PBEsol predicts that Al_6/TiO2(110) (rutile, clean surface) (before reaction with the surface) (remark: the same calculation in r2SCAN+rVV10 missed its lab check; a much lower form counts as reacted only by a slightly stretched bond; rests on an intact structure that is metastable against reacting with the surface; the program warned about an electronic state; depends on the slab's thickness; the flat form isn't level) has an energy of the heaped or upright form relative to the flat-lying form of -1.65 eV.
r2SCAN+rVV10 gives a 4-atom Ag cluster on β-Si3N4(10-10) with 4.5 NH2 and 4.5 NH per nm² (before reaction with the surface) (remark: this method missed its lab check) an energy of the heaped or upright form relative to the flat-lying form of 0.32 eV.